| compound | space group | theory | result |
|---|---|---|---|
| orthorhombic Sn2Rh3Nb | Imma | r2SCAN | absorption cross section per particle volume (C_abs/V) for a small sphere immersed in water, 400 to 700 nm 11 μm²/μm³; absorption cross section per particle volume (C_abs/V) for a small sphere immersed in water, 700 to 1350 nm 4.6 μm²/μm³ |
| monoclinic MnB12H12 | C2/m | r²SCAN+rVV10 | effective electron mass in the b direction 3.3 m0; me* (2° from [100]) 5.1 m0; effective mass of electrons at an angle of 2° to the normal of the ab plane 14 m0 |
| orthorhombic Sn5Au3Ca2 | Cmc21 | r2SCAN | maximum ρλ over the transport axes 51.5 ×10⁻¹⁶ Ω m² |
| tetragonal Ru2ScSi | P4/mmm | r2SCAN | first-neighbor distance r(Ru–Si) 2.63 Å; first-neighbor distance r(Sc–Ru) 2.63 Å |
| tetragonal PdNiSrAs2 | I4/mmm | r2SCAN | magnitude of CQ(Ni) 6.12 MHz; frequency of the uppermost Ni NQR line 3.06 MHz |
| monoclinic CoAcCsO4 | P21/m | r²SCAN+U | first-neighbor distance r(Co–O) 1.78 Å; first-neighbor distance r(Ac–O) 2.51 Å; first-neighbor distance r(Cs–O) 3.15 Å |
| rhombohedral AuPd4Mg2Te | R-3m | r2SCAN | color coordinate L* 73; color coordinate a* 2; CIELAB b* -2; CIELAB chroma 3 |
| orthorhombic Al5Rh6Cr | Immm | r2SCAN | mean Bader charge on chromium atoms 0.93 e; mean Bader charge on rhodium atoms -1.86 e; mean Bader charge on aluminum atoms 2.05 e |